Computed values

formula & space group & theory & remark & formation energy [eV/atom] \\
\hline
RhPS & P213 & BEEF-vdW & - & -0.71 \\
MoIr4Rh2Ga & P4/mmm & HSE06 & - & -0.40 \\
trirutile-type Li$_2$GeF$_6$ & - & r2SCAN+rVV10 & - & -3.01 \\
PdSnS & P2$_1$3 & SCAN+rVV10 & doubtful: it includes the strain energy of another functional's geometry & -0.61 \\
Ag$_4$Au$_5$Cu$_6$ & R3 & r2SCAN & - & 0.09 \\
ScCo2Ga3 & Cmcm & vdW-DF-cx & - & -0.43 \\
Ti$_4$Cu$_3$Ag$_3$ & Amm2 & r2SCAN & not the ground state & 0.05 \\
Rb$_2$CuCl$_2$Br$_2$ & Cmce & PBEsol & - & -1.35 \\
Y$_2$Pt$_2$Sn & P4/mbm & PET-OMAD-S (machine-learned potential) & - & -1.13 \\
HfMoS2TeSe & Imm2 & HSE06 & doubtful: it includes the strain energy of another functional's geometry & -0.91 \\
Np$_2$Pd$_2$In & P4/mbm & LDA & not the ground state & 0.13 \\
MgNbPt$_2$ & P4/mmm & MS-PBEl & doubtful: it includes the strain energy of another functional's geometry & -0.80 \\
ScZrRh$_2$ & Fm$\bar{3}$m & PBEsol & - & -0.88 \\
BaSrMg$_2$In$_6$ & C222 & r2SCAN & - & -0.47 \\
Ni3Pd3C2 & C2 & r2SCAN & - & 0.14 \\
tetragonal YSi$_2$ & - & LDA & doubtful: it includes the strain energy of another functional's geometry & -0.62 \\